Calculated properties

Task: estimate the DFT-r2SCAN result for Te at the Σ3 symmetric tilt boundary with (111) boundary plane and [1-10] tilt axis in fcc Cu (substitutional solute on the Cu sublattice at the boundary plane, 0.66 nm²/solute) (remark: this method missed its lab check).
Answer: E_seg relative to a substitutional site in bulk Cu (negative if bound) 0.02 eV